Calculated properties

formula; space group; theory; density [g/cm3]; nearest-neighbor distance averaged over all atoms [Å]; length of lattice vector a [Å]; unit-cell parameter b [Å]; length of lattice vector c [Å]; ⟨dNN⟩ (Bi site, 6-fold coordination) [Å]
Bi3Sb2Se; Immm; r2SCAN meta-GGA; 8.500; 3.121; 4.505; 6.295; 13.08; 3.139